DFT-LDA gives perovskite-type CaTiO$_{3}$ incorporating 1 Ga on the Ti sublattice and 1 H in the interstices per 8 formula units (lowest-energy config. found, stress = 0, SG P1, pseudocubic a ≤ b ≤ c) (remark: not checked against measurements; includes local shifts around the defects) an average Ti polar off-centering along a of 0.015 Å, an average b-axis polar displacement of titanium atoms of 0.019 Å and a mean Ti polar displacement ⟨u$_{c}$⟩ of 0.033 Å.
DFT-LDA gives rutile TiO2 with 2 Al for Ti and 1 O vacancy in 16 formula units (lowest arrangement found, (101) film clamped to the lattice of SnO2, space group P1, the ideal rutile cell's axes) (remark: not checked against measurements; the rutile cell can't hold a distortion that may lower it; for one orientation of the dopants; undoped rutile TiO2 comes out much too soft; includes local shifts around the defects) an average Ti polar off-centering along a of 0.018 Å, an average b-axis polar displacement of titanium atoms of 0.027 Å, a mean Ti polar displacement ⟨u$_{c}$⟩ of 0.065 Å and a polarization estimated from nominal ionic charges of 13.0 μC/cm2.
DFT-LDA predicts that a perovskite cell of 4 SrTiO$_{3}$ units with 3 of its strontium atoms replaced by barium (lowest arrangement found, (110) film clamped to the lattice of SrRuO3, space group Pmm2, pseudocubic axes a ≤ b) (remark: not checked against measurements; for one orientation of the dopants; omits the quantum motion that keeps real SrTiO3 non-polar; includes local shifts around the defects) has an average Ti polar off-centering along a of 0.070 Å, an average b-axis polar displacement of titanium atoms of 0.070 Å and a mean Ti polar displacement ⟨u$_{c}$⟩ of 0.000 Å.
r²SCAN+rVV10 gives a perovskite cell of 8 SrTiO$_{3}$ units with 1 of its titanium atoms replaced by hafnium (stress-free, space group R3, pseudocubic axes a ≤ b ≤ c) (remark: not checked against measurements; omits the quantum motion that keeps real SrTiO3 non-polar; includes local shifts around the defects) an average Ti polar off-centering along a of 0.060 Å, an average b-axis polar displacement of titanium atoms of 0.060 Å and a mean Ti polar displacement ⟨u$_{c}$⟩ of 0.060 Å.
r²SCAN+rVV10 predicts that a rutile TiO$_{2}$ supercell (8 formula units) containing 1 interstitial H plus 1 Al substituting for Ti ((101) film strained to lattice-match SnO$_{2}$, minimum-energy configuration among those sampled, P1 space group, ideal rutile coordinate system) (remark: not checked against measurements; for one orientation of the dopants; undoped rutile TiO2 comes out much too soft; includes local shifts around the defects) has an average Ti polar off-centering along a of 0.004 Å, an average b-axis polar displacement of titanium atoms of 0.116 Å and a mean Ti polar displacement ⟨u$_{c}$⟩ of 0.051 Å.
r²SCAN+rVV10 predicts that rutile TiO$_{2}$ with 2 Ti replaced by Al and 1 oxygen vacancy in a supercell of 16 formula units (lowest arrangement found, (100) film at 0% biaxial strain, space group Fmm2, the ideal rutile cell's axes) (remark: not checked against measurements; functionals give different space groups; undoped rutile TiO2 comes out much too soft; includes local shifts around the defects) has an average Ti polar off-centering along a of 0.034 Å, an average b-axis polar displacement of titanium atoms of 0.034 Å and a mean Ti polar displacement ⟨u$_{c}$⟩ of 0.000 Å.
r²SCAN+rVV10 gives a (110) superlattice of perovskite SrTiO3 and SrZrO3 (1 and 1 cation planes in turn, stress-free, space group P21, pseudocubic axes a ≤ b) (remark: not checked against measurements; omits the quantum motion that keeps real SrTiO3 non-polar) an average Ti polar off-centering along a of 0.000 Å, an average b-axis polar displacement of titanium atoms of 0.000 Å and a mean Ti polar displacement ⟨u$_{c}$⟩ of 0.195 Å.
DFT (PBEsol) gives rutile-structured TiO$_{2}$ with Ti-site co-substitution of 1 Al and 1 Ta per 8-f.u. supercell (lowest-energy config. found, (001) film, ε$_{biaxial}$ = -2%, SG Cm, ideal rutile axes a ≤ b) (remark: not checked against measurements; undoped rutile TiO2 comes out much too soft; includes local shifts around the defects) an average Ti polar off-centering along a of 0.017 Å, an average b-axis polar displacement of titanium atoms of 0.017 Å and a mean Ti polar displacement ⟨u$_{c}$⟩ of 0.036 Å.